First-principles data

| formula | space group | case | theory | remark | engineering strain corresponding to the ideal tensile strength [%] |
|---|---|---|---|---|---|
| titanium aluminum carbide (Ti2AlC) | P6_3/mmc, hexagonal | MAX-phase structure under uniaxial tensile stress along [0001], lateral and shear stresses relaxed to zero | DFT (r2SCAN) | not checked against measurements | 22.5 |
| platinum silicide (PtSi) | Pnma, orthorhombic | isostructural with MnP, axes chosen so that b < a < c, pulled parallel to [010], only the axial stress nonzero | RPBE | not checked against measurements; in r2SCAN the structure is unstable, or nearly so, even before it's strained; earlier instabilities weren't tested | 15 |